Computed values

compound, theory, triplet energy relative to the ground state [eV]
"C_B(0,0) C_B(1,0) C_B(1,1) C_N(0,-1) C_N(0,0) C_N(1,1) O_N(2,1) Be_B(1,-1) defect complex in hBN under (+1, 0)% strain", ΔSCF with r2SCAN, 2.20